According to HSE, half-Heusler MgPtSb (ε_biax = -1% in the (110) plane) has a calculated band gap Eg of 0.00 eV.

According to GGA-PBEsol, ZnGa₂SiN₄ (Pmm2) has a lowest q = 0 optical phonon frequency ν_opt (minus sign if imaginary) of 135.7 cm⁻¹, a direction-averaged lattice contribution to the thermal conductivity at 300 K of 52.77 W m-1 K-1 and a κl,avg (300 K, no isotope scattering) of 56.49 W m-1 K-1.

According to SevenNet-0 (machine-learned potential), HfAu₅Al (P4/mmm) (remark: doubtful: it relaxed to a cell whose proportions differ from the given one's by over 8%) has a G_VRH of 12.50 GPa, a Young's modulus E in the Hill approximation of 36.17 GPa, a C11 of 137.7 GPa, a C12 of 112.1 GPa, a C13 of 105.6 GPa and a C33 of 117.7 GPa.

At the HSE level, Pb₄CdS₃Se₂ (I4mm) (ε_biax = +2.25% in the (110) plane) shows a calculated min. direct gap of 1.243 eV, an E_strain of 8.252 meV/atom and an avg. in-plane stress (+ = tension) of 1.982 GPa.

According to GGA-PBEsol, GaAlS₃ (Cc) (+1.5% strain applied along the [001] axis) has a low-frequency dielectric constant of 9.8.

According to SCAN+rVV10, LuZrPSe (R3m) has an E_form of -1.64 eV per atom.

At the r²SCAN level, BaPdZn₂ (R3̄m) (ε_biax = +3.6% in the (0001) plane) shows a length of lattice vector a of 4.579 Å, a unit-cell edge length c of 16.75 Å, a mass per unit volume of 6.134 g cm⁻³, a mean nearest-neighbour distance of 2.813 Å, a d_min(Ba–first shell) of 3.218 Å and a longest Ba–X distance (X = first-shell neighbor) of 3.845 Å.

At the r²SCAN level, CsKBe₂Br₆ (Cm) (ε_biax = -0.75% in the (100) plane) (remark: without LO-TO splitting) shows an ω_max(Γ) of 544 cm⁻¹.

According to r²SCAN, Lu3GeS2 (P-3m1) has a DOS within ~0.2 eV of EF of 0.254 states/eV per atom, a direction-averaged ωp of 4.115 eV, a bare in-plane plasma frequency ωp,ab of 4.320 eV, a ħω_p,c of 3.669 eV, an orientation-averaged ρλ product of 21.48 10⁻¹⁶ Ω m² and a (ρλ)_ab of 19.48 10⁻¹⁶ Ω m².

At the r²SCAN+D3(BJ) level, LuFClI (R3m) shows a C33 of 27.02 GPa, a C44 of 6.44 GPa and a Hill-averaged Poisson ratio of 0.293.

At the GGA-PBEsol level, TiW₂Ga (P4/mmm) (remark: doubtful: the cell is unstable against strain in DFT) shows a C11 of 252.2 GPa, a C12 of 292.3 GPa, a C13 of 136.6 GPa, a C33 of 319.8 GPa and a C44 of 80.12 GPa.

At the r²SCAN+D3(BJ) level, Hg₂STe (R3m) shows a DOS within ~0.2 eV of EF of 0.064 states/eV per atom.